When In2OTi6 (space group C2/m) is calculated with Meep, on r²SCAN, the WGP extinction ratio at 248 nm is 27.3 dB and the wire-grid transmittance T at λ = 248 nm is 45 %.